Simulation summary

Within RPBE on rescaled r2SCAN geometries, cleavage fracture along a (111) sheet of H_i defects in Cu (space group Fm-3m) (Γ_H = 9.04 nm⁻² (1 per 2 primitive 2D cells), cell charge q = 0, cleaved between atomic planes spaced by 2.06 Å) (remark: not checked against measurements) is found to have a relaxed work of separation (both faces together) of 1.353 J/m².